Computed values

compound  symmetry  method  remark  ΔH<sub>mix</sub> relative to Ga<sub>3</sub>AlO<sub>6</sub> (R3) and Sc<sub>3</sub>AlO<sub>6</sub> (R3) [meV per atom]
ScGa2AlO6  R3  HSE06 hybrid DFT  doubtful: it includes the strain energy of another functional's geometry  12.68